First-principles data

PET-MAD-S 1.6 (machine-learned potential) gives Al substituting for Zn (site 4 of 4) in MgCdZn4O6 (P3m1) (1 in 12) a ΔE_sub of -3.38 eV. DFT-PBE predicts that Ta substituting for Ti in C49 TiSi2 (Cmcm) (1 in 10) (remark: doubtful: it includes the strain energy of another functional's geometry) has a ΔE_sub of 0.75 eV. SCAN gives Pb substituting for In (next to 1 As and 3 Sb) in In3AsSb2 (P3m1) (1 in 12) (remark: doubtful: it includes the strain energy of another functional's geometry) a ΔE_sub of 1.02 eV. DFT (LDA) predicts that N substituting for O (site 3 of 5) in In2GeSiO7 (Cm) (1 in 21) (remark: doubtful: it includes the strain energy of another functional's geometry) has a ΔE_sub of 4.97 eV. PW91 predicts that Cd substituting for Al in ordered Ga1.5Al0.5O3 (R3) (1 in 4) (remark: doubtful: it includes the strain energy of another functional's geometry) has a ΔE_sub of 7.25 eV. revPBE predicts that P substituting for Si in ordered Sn0.25Ge0.625Si0.125 (I-4) (1 in 4) (remark: doubtful: it includes the strain energy of another functional's geometry) has a ΔE_sub of 0.25 eV. MACE-MPA-0 (machine-learned potential) gives Br substituting for Cl in Cs2TiCl6 (Fm-3m) (1 in 24) a ΔE_sub of 0.43 eV. DFT-PBEsol gives Ga substituting for Cd in ordered Cd0.5Hg0.5Se (P3m1) (1 in 9) a ΔE_sub of 0.42 eV. PET-MAD-S 1.6 (machine-learned potential) predicts that As substituting for S in a sheet of TiS2 (1 in 24) has a ΔE_sub of 2.38 eV. MACE-MPA-0+D3(BJ) (machine-learned potential) gives Te substituting for Se (next to 3 Hf) in HfSnSe4 (P-3m1) (1 in 16) a ΔE_sub of 0.81 eV. DFT-PBE predicts that Hg substituting for Ga (site 1 of 2) in Ga2AlN3 (P6_3mc) (1 in 12) has a ΔE_sub of 5.07 eV. vdW-DF-cx predicts that Li substituting for Mg (3-fold site) in Mg2AsI (P3m1) (under -0.75% of biaxial strain in the (0001) plane (on the ordered crystal's own axes), 1 in 18) (remark: doubtful: it includes the strain energy of another functional's geometry) has a ΔE_sub of 0.92 eV.